Simulation summary

At the LDA level, a free-standing 2D crystal of rhombohedral GeSb$_2$Se$_4$ [R3m, #160] (1L nanosheet) shows a cleavage energy of 0.35 J/m^2.

At the PBE level, NaCl-type sodium iodide(110) surface (9.0 Å thick layer) shows an IP of 5.68 eV. When NaI (Fm-3m) is measured, the ionisation energy is 7.26 eV (photoelectric threshold).